DFT results

Calculations on the etch step *PH + HCl(g) → Cl (on 2 In) + *PH-H (HCl splitting its H-Cl bond) on InP(100)-(2 × 2) P-dimer surface, each dimer holding one H (1.39 nm² cell) with rev-vdW-DF2//r²SCAN+rVV10 (remark: not checked against measurements) yield an activation barrier (from the adsorbed state) of 0.58 eV, a transition-state energy (relative to the separated reactants) of 0.22 eV and a reverse barrier of 1.20 eV.